Calculated properties

According to r²SCAN+rVV10, C5H8NO8PSr2 (P-1) has a hole effective mass at 5° from the c* axis of 12 m_0 and a hole effective mass at 15° from [110] of 19 m_0.
At the DFT-r2SCAN level, La3MgAlS7 (P63) shows an effective hole mass parallel to the ab plane of 1.2 m_0 and a hole effective mass along c of 1.4 m_0.
According to r²SCAN+rVV10, KLu5Se8 (C2/m) has a mh* along b of 0.40 m_0, a m* of holes at 8° from the normal to (100) of 0.86 m_0 and a hole band mass in a direction inclined at 8° to [001] of 1.7 m_0.
At the r²SCAN+rVV10 level, C6H6CuN2O4 (C2/c) shows a hole band mass in a direction inclined at 6° to [001] of 8.6 m_0, a m* of holes at 6° from the normal to (100) of 11 m_0 and a mh* along b of 14 m_0.
According to r²SCAN+rVV10, CsLi2LaI6 (R-3) has an effective hole mass parallel to the ab plane of 1.6 m_0.
At the DFT-r2SCAN level, Cs2NaSbF6 (R-3m) shows an effective hole mass parallel to the ab plane of 12 m_0 and a hole effective mass along c of 15 m_0.
At the r²SCAN+U+rVV10 level, TlAuVCl6 (P1) shows a hole effective mass at 10° from [011] of 1.5 m_0, a m* of holes at 9° from the normal to (100) of 2.7 m_0 and a hole effective mass at 9° from [01−1] of 11 m_0.
According to r²SCAN+U, HgCoV2O7 (C2) has a hole effective mass at 2° from the c* axis of 3.9 m_0, a mh* along b of 3.9 m_0 and a hole eff. mass (2° from a) of 8.1 m_0.